Simulation summary

## I loss from TaI5* to give TaI4* and I* on the Al-terminated (110) facet of Al3Ta already carrying 17.2 Al adatoms per nm², simulation cell of 1.4 nm² in the surface plane
r²SCAN+rVV10//rev-vdW-DF2 results
remark: the same calculation in rev-vdW-DF2 missed its lab check on clean surfaces' barriers; the surface itself rearranges; the top lies below the separated reactants or products
activation energy (E_a) relative to the adsorbed reactant state: -0.03 eV

## Be-doped layered hexagonal ZnO (25% of cation sites, layers held flat), in-plane lattice fixed to that of wurtzite (0001) at 0% biaxial strain, one Zn36Be12O48 special quasirandom structure
DFT (r2SCAN) results
remark: not checked against measurements
film energy relative to the wurtzite-type film: 223.8 meV per formula unit

## near-interface V_Al, SiO2 on the polar faces of Al0.25Ga0.75N, 3.1 Å into the Al0.25Ga0.75N from interface 1, the metal face, (0001), of Al0.25Ga0.75N against SiO2, at a site bonded to 4 N, Fermi level at the VBM of Al0.25Ga0.75N, against fcc Al
hybrid DFT (HSE06) results
remark: one site in one model; the defect moves or rebonds away from this site; not converged with the cell's size; a hybrid's energy for a metal is a doubtful reference; not checked against measurements
defect formation energy in charge state +3: 6.40 eV

## wet-chemical oxidation of the Ge-H bond in Ge(GeH3)3-H (cluster model for Ge) with an aqueous H2SO5 solution, 3 additional explicit water molecules, 1 M preassociated etchant, single-step oxidation
LC-ωPBE-D3(BJ)/SMD//B3LYP-D4 results
remark: this method missed its lab check
free energy of the pre-reaction complex with respect to the isolated reactants at 25 °C: 24.4 kJ mol⁻¹
ΔG_TS vs. isolated reactants (Ge–O + H–O formation, Ge–H + O–O scission, T = 25 °C): 126.0 kJ mol⁻¹
ΔG of the product complex vs. separated reactants (25 °C): -375.2 kJ mol⁻¹